Compound; System; Theory; Remark; Result
CsCl-type RuAl(110) / 4 atomic planes of Mo2N (fcc metal with ordered N in half of its octahedral holes)(001) / CsCl-type RuAl(110) junction; stacking sequence from the bottom, 7:5:7 surface-cell match, coherency strain at most 1.2%, relative azimuthal rotation of close-packed rows between neighbours 9° then 9°; r²SCAN; an idealized interface; "vertical distance between the facing atomic planes of Mo2N and the RuAl below it 2.28 Å; minimum Al-N distance at the interface between the lower RuAl and the Mo2N 3.36 Å; minimum Al-Mo distance at the interface between the lower RuAl and the Mo2N 2.55 Å; minimum Ru-N distance at the interface between the lower RuAl and the Mo2N 2.13 Å; minimum Ru-Mo distance at the interface between the lower RuAl and the Mo2N 2.28 Å"
the fcc Ir(111) / one sheet of h-BN / fcc Ir(111) junction; listed from the bottom up, matched at 13:16:13 surface cells, strained by up to 1.2%, each crystal's close-packed rows turned from the last one's by 14° then 14°, the two leads twinned, taking the sheet's zigzag rows; r2SCAN+rVV10; an idealized interface; "interlayer spacing (between the h-BN and the upper Ir) 3.26 Å; shortest B-Ir distance (between the h-BN and the upper Ir) 3.23 Å; shortest N-Ir distance (between the h-BN and the upper Ir) 3.05 Å"
bcc-Mo(110)/C40-VSi2(0001) heterointerface; bottom layer named first, 10:4 surface-cell coincidence, residual strain ≤ 0.8%, close-packed rows at 4° to those of the preceding crystal; r²SCAN; an idealized interface; "interplanar distance across the Mo/VSi2 interface (Mo lower, VSi2 upper) 2.22 Å; minimum Mo–Si distance across the lower Mo/upper VSi2 interface 2.54 Å; minimum Mo–V distance across the lower Mo/upper VSi2 interface 2.59 Å"
bcc Mo(110) / Lu-terminated C15 Al2Lu(111) junction; lowest layer listed first, 14 and 4 surface cells matched, strain within 2.9%, close-packed rows parallel; r²SCAN; an idealized interface; "interplanar distance across the Mo/Al2Lu interface (Mo lower, Al2Lu upper) 1.92 Å; minimum Mo–Al distance across the lower Mo/upper Al2Lu interface 2.58 Å; minimum Mo–Lu distance across the lower Mo/upper Al2Lu interface 2.68 Å"
Mo-terminated A15 Mo3Si(001) / 7 atomic planes of N-terminated rock-salt TiN(111) / Mo-terminated A15 Mo3Si(001) junction; bottom-to-top order, commensurate at 3:10:3 surface unit cells, ≤3.9% strain, close-packed directions aligned; r²SCAN; "an idealized interface; a lower structure may exist"; "vertical distance between the facing atomic planes of TiN and the Mo3Si below it 1.24 Å; minimum Si-N distance at the interface between the lower Mo3Si and the TiN 1.79 Å; minimum Si-Ti distance at the interface between the lower Mo3Si and the TiN 2.71 Å; minimum Mo-N distance at the interface between the lower Mo3Si and the TiN 1.97 Å; minimum Mo-Ti distance at the interface between the lower Mo3Si and the TiN 2.78 Å"
MnP-type NiSi(010) / 4 atomic planes of bcc Ta(110) / bcc W(110) junction; stacking sequence from the bottom, 3:11:12 surface-cell match, coherency strain at most 0.9%, relative azimuthal rotation of close-packed rows between neighbours 7° then 29°; r²SCAN; "an idealized interface; a lower structure may exist"; "interlayer spacing (between the lower NiSi and the Ta) 2.14 Å; d_min(Si–Ta) between the lower NiSi and the Ta layer 2.58 Å; d_min(Ni–Ta) between the lower NiSi and the Ta layer 2.49 Å"
CsCl-type RhAl(110) / one sheet of graphene / CsCl-type RhAl(110) junction; layers from the bottom up, 5:12:5 surface unit cells, at most 0.6% strain, close-packed rows turned 5° then 5° layer by layer, zigzag rows for the sheet; r2SCAN+rVV10; an idealized interface; "interlayer spacing (between the lower RhAl and the graphene) 3.52 Å; shortest Al-C distance (between the lower RhAl and the graphene) 3.47 Å; shortest Rh-C distance (between the lower RhAl and the graphene) 3.61 Å"
L12 Al3Sc(111) / Si-terminated fluorite NiSi2(111) junction; bottom layer named first, 3:7 surface-cell coincidence, residual strain ≤ 0.3%, close-packed rows at 11° to those of the preceding crystal; r²SCAN; an idealized interface; "interlayer spacing (between the lower Al3Sc and the upper NiSi2) 2.16 Å; shortest Al-Si nearest-neighbor distance from the bottom Al3Sc to the top NiSi2 2.49 Å; shortest Al-Ni nearest-neighbor distance from the bottom Al3Sc to the top NiSi2 2.96 Å; shortest Sc-Si nearest-neighbor distance from the bottom Al3Sc to the top NiSi2 2.57 Å; shortest Sc-Ni nearest-neighbor distance from the bottom Al3Sc to the top NiSi2 2.97 Å"
MnP-type NiSi(010) / N-terminated rock-salt TaN(111) (7 atomic planes) / MnP-type NiSi(010) junction; stacking sequence from the bottom, 3:10:3 surface-cell match, coherency strain at most 2.3%, relative azimuthal rotation of close-packed rows between neighbours 7° then 7°; r²SCAN; "an idealized interface; a layer is distorted or partly rebuilt"; "vertical distance between the facing atomic planes of TaN and the NiSi below it 1.87 Å; minimum Si-N distance at the interface between the lower NiSi and the TaN 1.80 Å; minimum Si-Ta distance at the interface between the lower NiSi and the TaN 2.46 Å; minimum Ni-N distance at the interface between the lower NiSi and the TaN 1.95 Å; minimum Ni-Ta distance at the interface between the lower NiSi and the TaN 2.65 Å"
bcc-Mo(110)/B1-HfN(001)/bcc-Mo(110) trilayer with 4 atomic layers of HfN; stacking sequence from the bottom, 7:5:7 surface-cell match, coherency strain at most 1.7%, relative azimuthal rotation of close-packed rows between neighbours 9° then 9°; r²SCAN; an idealized interface; "interface spacing between the bottom Mo and HfN 2.61 Å; minimum Mo-N distance at the interface between the lower Mo and the HfN 2.35 Å; minimum Mo-Hf distance at the interface between the lower Mo and the HfN 2.64 Å"
the fcc Cu(111) / 4 atomic planes of rock-salt HfN(001) / fcc Cu(111) junction; listed from the bottom up, matched at 15:8:15 surface cells, strained by up to 1.8%, close-packed rows parallel, the two leads aligned; r²SCAN; an idealized interface; "d_int (HfN to upper Cu) 2.65 Å; minimum N-Cu distance at the interface between the HfN and the upper Cu 2.45 Å; minimum Hf-Cu distance at the interface between the HfN and the upper Cu 2.66 Å"
bcc-W(110)/RhAl(110) (CsCl structure) heterointerface; bottom layer named first, 11:6 surface-cell coincidence, residual strain ≤ 0.9%, close-packed rows at 9° to those of the preceding crystal; r²SCAN; an idealized interface; "interplanar distance across the W/RhAl interface (W lower, RhAl upper) 2.36 Å; minimum W–Al distance across the lower W/upper RhAl interface 2.60 Å; minimum W–Rh distance across the lower W/upper RhAl interface 2.59 Å"